Simulation summary

Q: What does HSE06 hybrid DFT give for Al$_2$MnTe$_4$ in I$\bar{4}$2m?
A: The formation energy is -0.63 eV/atom.

Task: estimate the HSEsol result for Cs$_{20}$As$_4$PoS$_{15}$F$_8$ in Cm.
Answer: formation energy -1.52 eV/atom

Q: What does DFT-LDA give for MoMg$_2$B$_4$ in R$\bar{3}$m?
A: The formation energy is -0.24 eV/atom.

Q: What does SCAN give for Nb$_3$Na$_2$O$_6$ in P6$_3$/mcm?
A: The formation energy is -2.58 eV/atom.

Task: estimate the r2SCAN meta-GGA result for Hg$_7$ZrMg$_8$ in Pmm2.
Answer: formation energy -0.21 eV/atom

Q: What does r2SCAN+U give for MnFeVSb$_2$P$_6$O$_{24}$ in R3?
A: The formation energy is -2.25 eV/atom.

Q: What does r2SCAN+rVV10 give for Pt$_{17}$NiS$_{36}$ in P2/m?
A: The formation energy is -0.43 eV/atom.

Q: What does r2SCAN meta-GGA give for RhAlLa$_2$O$_6$ in R$\bar{3}$?
A: The formation energy is -2.98 eV/atom.

Task: estimate the r2SCAN+U result for PbHfO3 in R-3c.
Answer: formation energy -2.84 eV/atom

Q: What does r2SCAN meta-GGA give for Hf$_2$NiGd$_4$O$_{12}$ in P$\bar{1}$?
A: The formation energy is -3.28 eV/atom.

Q: What does r2SCAN+rVV10 give for TaK$_3$Te$_4$ in Pmn2$_1$?
A: The formation energy is -0.92 eV/atom.

Q: What does r2SCAN meta-GGA give for Be$_4$Sr$_3$BaF$_{16}$ in P1?
A: The formation energy is -3.92 eV/atom.

Q: What does r2SCAN+rVV10 give for WNb$_3$C$_4$ in R$\bar{3}$m?
A: The formation energy is -0.45 eV/atom.

Q: What does r2SCAN meta-GGA give for RuPd7Si4 in P-43m?
A: The formation energy is -0.64 eV/atom.

Q: What does r2SCAN meta-GGA give for Th$_3$CeO$_8$ in Pm$\bar{3}$m?
A: The formation energy is -4.07 eV/atom.

Task: estimate the r2SCAN meta-GGA result for Ti$_3$MgC$_2$N$_2$ in R$\bar{3}$m.
Answer: formation energy -1.26 eV/atom

Task: estimate the r2SCAN+U result for Ni$_2$Al$_2$O$_9$As$_2$ in P2$_1$/m.
Answer: formation energy -1.98 eV/atom

Q: What does r2SCAN meta-GGA give for Mg$_{11}$Ba$_6$F$_{34}$ in P$\bar{1}$?
A: The formation energy is -3.97 eV/atom.

Task: estimate the r2SCAN meta-GGA result for Y$_2$CaO$_2$ in I4/mmm.
Answer: formation energy -2.51 eV/atom

Q: What does r2SCAN meta-GGA give for HfK$_2$O$_3$ in P6$_3$/mcm?
A: The formation energy is -2.75 eV/atom.

Q: What does r2SCAN meta-GGA give for LiTa2Se4 in Pmma?
A: The formation energy is -1.09 eV/atom.

Q: What does B3LYP give for Cu$_{16}$Y$_7$LiO$_{32}$ in P2?
A: The formation energy is -1.71 eV/atom.

Q: What does r2SCAN+rVV10 give for GaAl3Sb4 in P-43m?
A: The formation energy is -0.23 eV/atom.

Q: What does r2SCAN meta-GGA give for Al$_2$BeSiO$_6$ in Pna2$_1$?
A: The formation energy is -3.12 eV/atom.